Calculated properties

We ran RPBE on r2SCAN geometries on W-for-Zr substitution in amorphous Cu50Zr50 (averaged over the different sites) (remark: not checked against measurements; a learned potential made the glass; only 1 site gave a value) and found that its substitution energy with bulk W and bulk Zr as reference states is 1.33 eV.

We ran RPBE on rescaled rev-vdW-DF2 geometries on In_Mo in MoSi2(10-11) (hexagonal, Si termination, site depth 1.2 Å) (In moves off-site on relaxation) (remark: the same calculation in rev-vdW-DF2 missed its lab check on pure metals) and found that its ΔE_sub (In from InH3(g) − 3/2 H2(g), Mo to Mo(s)) is -0.21 eV and its segregation energy E_seg with respect to the same type of site at a depth of 4.6 Å (negative if this site is favoured) is -3.17 eV.

When Rh in place of one Al atom 4.9 Å below the Al/Sc-terminated Al3Sc(111) surface is calculated with rev-vdW-DF2 (remark: this method missed its lab check on pure metals), the substitution energy of Rh for Al relative to bulk Rh and bulk Al is -0.87 eV.

When the RhAl(110) slab with one Ir atom substituted at the Al site 4.3 Å below its Al/Rh-terminated surface is calculated with RPBE on rescaled rev-vdW-DF2 geometries (remark: the same calculation in rev-vdW-DF2 missed its lab check on pure metals), the substitution energy of Ir for Al relative to bulk Ir and bulk Al is 3.51 eV.

We ran BEEF-vdW on rescaled rev-vdW-DF2 geometries on H substituting for one Ir atom at a depth of 0.6 Å in Si-terminated IrSi(011) (b < a < c, H at a side of the vacated site, vacancy formation included) (remark: the same calculation in rev-vdW-DF2 missed its lab check on pure metals; metastable, as the impurity lies lower away from the site) and found that its substitution energy E_sub, H on Ir site, μ_H = ½ μ(H2, gas), μ_Ir = μ(bulk Ir) is 1.99 eV and its segregation energy E_seg with respect to the same type of site at a depth of 3.5 Å (negative if this site is favoured) is 0.10 eV.

When Si-terminated C49-TiSi2(021) with one Ti atom 4.5 Å below the surface replaced by Nb (axes a < c < b) is calculated with r2SCAN+rVV10 on rescaled rev-vdW-DF2 geometries (remark: the same calculation in rev-vdW-DF2 missed its lab check on pure metals; the real surface would probably be partly covered by its own adatoms), the substitution energy of Nb for Ti relative to bulk Nb and bulk Ti is 0.26 eV.

We ran BEEF-vdW on rescaled rev-vdW-DF2 geometries on one Nb solute atom at a substitutional site 1.9 Å under the FM Co(0001) surface (remark: the same calculation in rev-vdW-DF2 missed its lab check on pure metals) and found that its substitution energy ΔE_sub (Nb source: solid Nb, Co sink: bulk ferromagnetic Co) is 0.25 eV and its segregation energy E_seg with respect to the same type of site at a depth of 4.0 Å (negative if this site is favoured) is -0.07 eV.

We ran RPBE on r2SCAN geometries on Sb-for-Ta substitution in amorphous Ta75Si25 (averaged over the different sites) (remark: not checked against measurements; a learned potential made the glass) and found that its substitution energy with bulk Sb and bulk Ta as reference states is 1.43 eV.

When Sn-for-Ta substitution in amorphous Ta39Al14N47 (averaged over the different sites) is calculated with PBEsol on r2SCAN geometries (remark: not checked against measurements; a learned potential made the glass), the substitution energy with bulk Sn and bulk Ta as reference states is 3.06 eV.

When zinc incorporated at one Si lattice site 5.3 Å beneath the ZrSi2(021) surface (Si-terminated) (unit-cell axes c < a < b) is calculated with BEEF-vdW on rescaled rev-vdW-DF2 geometries (remark: the same calculation in rev-vdW-DF2 missed its lab check on pure metals), the substitution energy of Zn for Si relative to bulk Zn and bulk Si is 0.74 eV.

We ran BEEF-vdW on rescaled rev-vdW-DF2 geometries on tin incorporated at one Al lattice site 2.9 Å beneath the NiAl(100) surface (Al-terminated) (remark: the same calculation in rev-vdW-DF2 missed its lab check on pure metals; the clean slab may be magnetic) and found that its E_sub (Sn replacing Al, solid α-Sn and solid Al references) is 1.66 eV.

We ran r2SCAN+rVV10 on rescaled rev-vdW-DF2 geometries on palladium incorporated at one Al lattice site 1.1 Å beneath the Al3Ta(110) surface (Al-terminated) (remark: the same calculation in rev-vdW-DF2 missed its lab check on pure metals) and found that its substitution energy of Pd for Al relative to bulk Pd and bulk Al is 0.02 eV and its segregation energy E_seg with respect to the same type of site at a depth of 4.0 Å (negative if this site is favoured) is -0.55 eV.